Calculated properties

## CdZn4S5 (R3m)
r2SCAN's bands fitted to HSE06's (with spin-orbit coupling) results
signed HSE06+SOC energy gap of the underlying bands (negative = overlap): 2.73 eV

## Na$_{2}$Mg$_{5}$Si$_{4}$O$_{14}$ (P$\bar{1}$)
r2SCAN+U results
lattice thermal conductivity along the a axis at 300 K from the Boltzmann transport equation with r2SCAN+U: 3.40 W/mK
b-axis κ$_{L}$ at 300 K from the phonon BTE with r2SCAN+U: 2.75 W/mK
lattice thermal conductivity along the c axis at 300 K (BTE, r2SCAN+U): 2.84 W/mK
lattice thermal conductivity along the most conductive direction at 300 K (BTE, r2SCAN+U): 4.10 W/mK
Λ$_{50}$ (r2SCAN+U phonon BTE, 300 K): 10.5 nm
orientation-averaged κ$_{ph}$ at 300 K with all elements monoisotopic (Boltzmann transport, r2SCAN with a Hubbard U correction): 3.33 W/mK

## Ti$_{3}$ZnC$_{2}$ MAX phase
r²SCAN results
volumetric mass density: 5.14 g/cc
energy relative to competing phases: 31 meV per atom
cohesive energy (E$_{coh}$): 5.90 eV per atom
total DOS at the Fermi energy: 0.33 per eV per atom

## HfCuSi (Pnma)
r²SCAN results
magnetization M: 0.0 μB per atom

## Ti$_{3}$MnFe$_{2}$Co$_{2}$ (R$\bar{3}$m)
r²SCAN results
formation energy per atom: -0.3 eV per atom

## CaPdF$_{4}$ (I4/mcm)
HSE06 results
computed electronic band gap: 3.4 eV

## B$_{2}$AsP (I$\bar{4}$2d)
strained cells' stresses (r2SCAN+rVV10) results
longitudinal modulus used as AMSET input: 365 GPa

## Ag$_{3}$Mo$_{3}$O$_{9}$(AsO$_{4}$) (P$\bar{1}$)
HSE06 results
formation energy per atom: -1.4 eV per atom

## W$_{2}$Al$_{3}$Ge (P1)
r²SCAN results
volumetric mass density: 9.61 g/cc
energy relative to competing phases: 48 meV per atom
cohesive energy (E$_{coh}$): 5.19 eV per atom
total DOS at the Fermi energy: 0.23 per eV per atom

## Ag$_{3}$Ga (P$\bar{6}$m2)
r²SCAN results
computed electronic band gap: 0.0 eV

## Ba$_{5}$CdAl$_{5}$ (P$\bar{6}$m2), (10$\bar{1}$0) facet
r²SCAN results
surface energy: 0.6 J m-2

## Li$_{2}$BeI$_{4}$ (Pnma), temperature: 300
Boltzmann equation in r2SCAN+rVV10 results
mean phonon Γ/ω at 300 K (r2SCAN BTE): 18.12 %

## UIrGe (Pnma), gap: HSE06
Meep, on r2SCAN results
mask-induced best-focus difference between two pitches: 6.4 nm
dense-line contrast of the mask: 95.3 %

## CaAuGa (Pnma), (201) facet
r²SCAN results
surface energy: 0.9 J m-2

## Zr3InN (Cmcm)
linear response in r2SCAN results
electron-phonon coupling constant: 0.34

## BiTa$_{7}$O$_{19}$ (P$\bar{6}$c2)
HSE06 results
computed min. direct gap: 4.52 eV
computed band-gap energy (incl. SOC): 4.06 eV

## Hf$_{3}$Co$_{2}$Si$_{3}$ (Cmcm)
r2SCAN, from the optical spectrum results
Drude plasma frequency: 2.84 eV

## copper aluminum telluride (I$\bar{4}$2d)
HSEsol results
volume: 27 Å^3/atom

## HfSe$_{2}$S (P2$_{1}$/m), (001) facet
r2SCAN+rVV10 results
surface energy: 0.2 J m-2

## MgB$_{9}$N (R$\bar{3}$m), (0001) facet
r²SCAN results
surface energy: 2.9 J m-2

## LuHf4N5 (I4/m)
r2SCAN, intrinsic part, bands filled at 300 K results
σ$_{SH}$ (r2SCAN): -31 ħ/e S/cm
r²SCAN intrinsic SHC for a spin current polarized along its flow direction: 148 ħ/e S/cm

## ordered W$_{0.25}$Mo$_{0.75}$ (Pm$\bar{3}$n)
r²SCAN results
degree of cancellation of the positive thermal expansivity contribution by negative-γ phonon modes at T = 300 K (r2SCAN meta-GGA): 0.00 %
r2SCAN full-QHA average linear CTE at 300 K: 4.9 ×10⁻⁶ K⁻¹
(∂P/∂T)_V (high-T limit, r2SCAN): 4.18 MPa/K

## Rb$_{2}$PtC$_{2}$ (P$\bar{3}$m1), temperature: 300, grain: 20, mass of: Rb, mass: 300.0
Boltzmann equation in r2SCAN, with Rb's mass set to 300 results
directionally averaged κ$_{L}$ at 300 K from the r2SCAN phonon BTE with one element's mass altered: 7.21 W/mK
largest principal value of the r2SCAN BTE lattice thermal conductivity tensor at 300 K with the mass of one element artificially altered: 19.23 W/mK
smallest principal component of the lattice thermal conductivity tensor at 300 K from the Boltzmann transport equation with r²SCAN and a modified mass for one element: 1.20 W/mK
κ$_{L}$,max/κ$_{L}$,min at 300 K (r²SCAN, BTE, mass of one element modified): 16.06
isotopically pure average lattice thermal conductivity at 300 K (r2SCAN, BTE, one element's mass changed): 7.25 W/mK
mean relative phonon linewidth at 300 K (BTE, r2SCAN, one element's mass changed): 2.63 %

## LaZnGa3 (I4mm)
r²SCAN results
volume: 20 Å^3/atom

## (CH$_{8}$N$_{5}$)(C$_{4}$N$_{5}$) (P2$_{1}$)
an optimally tuned hybrid results
computed electronic band gap: 6.8 eV

## lithium aluminum molybdate (P$\bar{1}$)
HSEsol results
magnetization M: 0.0 μB per atom

## ordered ScSe$_{0.5}$S$_{0.5}$ (R$\bar{3}$m), spin-orbit: if heavy
r²SCAN results
ω$_{log}$ (r2SCAN, with any SOC correction): 17.5 meV
London magnetic penetration depth of the defect-free crystal: 63 nm
clean-limit coherence length (r2SCAN, with any SOC correction): 361 nm
superconducting gap variation across the Fermi surface (r2SCAN, SOC-corrected where applicable): 72 %
λ$_{ep}$⟨(ħω)²⟩ in r²SCAN, including any correction for spin–orbit coupling: 209 meV²

## wurtzite-stannite Cu$_{2}$MgSiS$_{4}$
derived from AMSET without the carriers' screening of phonons (r2SCAN's bands fitted to HSE06's, with spin-orbit coupling), and from the phonons' Boltzmann equation (r2SCAN+rVV10) results
dimensionless figure of merit at 900 K, optimized over hole concentration, with the phonon thermal conductivity scaled from 300 K: 0.422

## MgV$_{4}$O$_{10}$ (Amm2)
r2SCAN+U, with HSE06's ε∞ results
highest Γ-point phonon frequency including LO–TO splitting: 1121 cm^-1
negative-permittivity bandwidth in the 770–1250 cm⁻¹ range: 0 cm^-1

## Zr2AsTe2 (R-3m), spin-orbit: if heavy
the Boltzmann equation for a metal (on r2SCAN's electron-phonon coupling, with PBEsol's spin-orbit correction) results
resistivity due to phonon scattering at 300 K, calculated with the r2SCAN functional and any correction for spin-orbit interaction: 54.55 micro-ohm cm
e-ph-limited resistivity at 300 K, minimised over current direction: 39.19 micro-ohm cm
maximum-to-minimum directional resistivity ratio: 6.43
conduction-electron mean free path at 300 K calculated with r2SCAN plus any correction for spin-orbit interaction: 4.8 nm
Drude relaxation time at 300 K (r2SCAN, with any spin-orbit correction): 7.9 fs
ρ(300 K) for 8 nm × 8 nm wire (r2SCAN, SOC-corrected where applicable): 56.2 micro-ohm cm

## Ca$_{2}$La$_{3}$N$_{4}$ (C2/m)
optB86b-vdW results
volume: 20 Å^3/atom

## double perovskite Ba$_{2}$MnReO$_{6}$
Meep, on r2SCAN results
extinction ratio of the wire-grid polariser at a wavelength of 193 nm: 14.0 dB
WGP transmittance at 193 nm: 46 %